compound  symmetry  case  method  result
NaMgAs  P4/nmm  -2.25% biaxial strain in the (001) plane  optB86b-vdW  ΔE vs. the undeformed cell 6.376 meV per atom; average in-plane normal stress (+ tensile, − compressive) -1.922 GPa
CdHgBr2I2  P-4m2  +1.5% biaxial strain in the (001) plane  PBE+D3(BJ)  volume 36.8 Å³/atom
DyRuSi  Pnma  on the lattice of DyCoSi  DFT (PBE)  calculated bandgap 0.00 eV
ScInNb2S4Se4  -  nanosheet  DFT (PBEsol)  calculated bandgap 0.00 eV
hexagonal close-packed aluminium  -  -1.6% biaxial strain in the (0001) plane  DFT (PBE)  perpendicular strain ε⊥ along the (0001) normal 0.992 %
ZrMoSi2  R-3m  -  DFT (PBE)  lowest zone-centre optic mode frequency (negative when imaginary) 137.2 1/cm
Cu4Cd4AsP3  P-43m  -  r2SCAN meta-GGA  DOS within ~0.4 eV of EF 0.052 states/eV per atom
CaCdFe5Zn5  P3m1  -  WC  magnetization M 0.92 μ_B/atom
YScSi2O7  C2/c  C2 order with 33% unlike pairs  DFT (PBEsol)  volume 12.2 Å³/atom
InGaAl4Sb6  P3m1  -  PBE0@PBE  calculated bandgap 1.55 eV
ZrSnSSe3  -  sheet, +2.4% uniaxial strain along a shortest lattice vector  DFT (PBEsol)  calculated bandgap 0.00 eV
ordered Ga0.5Al0.5N  I41/amd  at 9 GPa  DFT (PBE)  volume 8.8 Å³/atom